Compound & Symmetry & System & Theory & Remark & Result \\
\hline
Sn2Sb2O7 & C2/m & - & LAK & - & electronic DOS in a window of about ±0.4 eV centered on the Fermi energy 0.160 states/eV per atom \\
FePbGe & Pbcm & - & r²SCAN & - & electronic DOS in a window of about ±0.4 eV centered on the Fermi energy 0.641 states/eV per atom; DOS spin polarization near EF -32.04 %; maximum local spin moment 2.701 μB \\
Sn4S4SeTe3 & P3m1 & - & DFT-LDA & - & electronic DOS in a window of about ±0.4 eV centered on the Fermi energy 0.307 states/eV per atom \\
Y3InN2 & P6_3/mmc & at 4 GPa & r²SCAN & - & electronic DOS in a window of about ±0.4 eV centered on the Fermi energy 0.314 states/eV per atom \\
Ga7N5P2 & R3m & - & optPBE-vdW & - & electronic DOS in a window of about ±0.4 eV centered on the Fermi energy 0.059 states/eV per atom \\
Co5GaC2 & Immm & +1% biaxial strain in the (001) plane & optPBE-vdW & - & electronic DOS in a window of about ±0.4 eV centered on the Fermi energy 0.858 states/eV per atom; maximum local spin moment 0.810 μB \\
Sr3CaAg8 & C2 & - & r²SCAN & - & electronic DOS in a window of about ±0.4 eV centered on the Fermi energy 0.374 states/eV per atom \\
Sr2PtAuAl12 & I4/mmm & - & AM05 & - & electronic DOS in a window of about ±0.4 eV centered on the Fermi energy 0.248 states/eV per atom \\
ordered Ba0.5Sr0.5Si2 & P6/mmm & cell parameters taken from BaCaSi4 & r²SCAN & - & electronic DOS in a window of about ±0.4 eV centered on the Fermi energy 0.470 states/eV per atom \\
HfZrNb6N8 & Fmmm & - & r²SCAN & - & electronic DOS in a window of about ±0.4 eV centered on the Fermi energy 0.425 states/eV per atom \\
CoNi4Si10 & C2/m & - & r²SCAN & - & electronic DOS in a window of about ±0.4 eV centered on the Fermi energy 0.200 states/eV per atom \\
Pt7Co4 & P-1 & - & r²SCAN & doubtful: the average over energy may be far from the value at the Fermi level itself, and can even change the other way & electronic DOS in a window of about ±0.4 eV centered on the Fermi energy 0.824 states/eV per atom \\
Mg2WN3 & C2/c & - & rev-vdW-DF2 & - & electronic DOS in a window of about ±0.4 eV centered on the Fermi energy 0.146 states/eV per atom \\
CrSb2O6 & P4_2/mnm & - & TM & - & electronic DOS in a window of about ±0.4 eV centered on the Fermi energy 0.217 states/eV per atom; DOS spin polarization near EF -16.09 %; maximum local spin moment 2.724 μB \\
RuTiTaO6 & P4_2nm & (001) biaxial strain, ε∥ = -1.5%, ε⊥ = 0 & GGA-PBEsol & - & electronic DOS in a window of about ±0.4 eV centered on the Fermi energy 0.340 states/eV per atom; DOS spin polarization near EF -44.07 %; maximum local spin moment 0.728 μB; E_strain 9.350 meV atom⁻¹; mean biaxial stress (tension positive) -8.959 GPa \\
Pd2CuPb & Pmmn & - & LDA (VWN) & - & electronic DOS in a window of about ±0.4 eV centered on the Fermi energy 0.411 states/eV per atom \\